[r2SCAN] pyrite-type CdS2, self-trapped hole (STH) (remark: no self-trapped carrier was found): E_trap = 0.00 eV
[r2SCAN] K4Ru(NO2)6 (R-3), (10-14) surface, ending in O over O, K (out of KN), N (out of KN), O and K, from the bulk band edges: CBM depth below vacuum = 3.06 eV